Calculated properties

At the HISS level, a tungsten–vacancy defect pair (W_Hf–Vac_O) in monoclinic hafnium dioxide (#14) (O site type: 4 × Hf at mean 2.20 Å, spin polarization 2 μB at q = +2 and 1 μB at q = +1, metastable minimum used for q = +2) (remark: such values missed their lab check) shows a luminescence band width at 0 K for capture of an electron by the defect with charge +2 of 0.49 eV.

At the HISS level, a titanium–vacancy defect pair (Ti_Si–Vac_Si) in 4H-carborundum (Si(h) and Si(k) sites, total magnetization 3 μ_B (q = -1) and 2 μ_B (q = -2)) (remark: the same atoms are lower as another defect; the spin is unsure; such values missed their lab check) shows a luminescence band width at 0 K for capture of an electron by the defect with charge -1 of 0.29 eV and a full width at half maximum of the emission band at 0 K for hole capture at charge -2 of 0.38 eV.

According to r2SCAN, niobium at the aluminum position (Nb_Al) in α-aluminium oxide (#167) (total spin moment of 2 μB in the 0 charge state and 3 μB in the -1 charge state) (remark: such values missed their lab check) has a full width at half maximum of the emission band at 0 K for hole capture at charge -1 of 0.72 eV.

At the DD-r²SCAN level, a magnesium–zinc defect pair (Mg_Ga–Zn_Ga) in wurtzite gallium mononitride (total spin moment of 1 μB in the -1 charge state and 0 μB in the -2 charge state) (remark: the pair isn't bound at some charges; such values missed their lab check) shows a luminescence band width at 0 K for capture of an electron by the defect with charge -1 of 0.42 eV and a full width at half maximum of the emission band at 0 K for hole capture at charge -2 of 0.32 eV.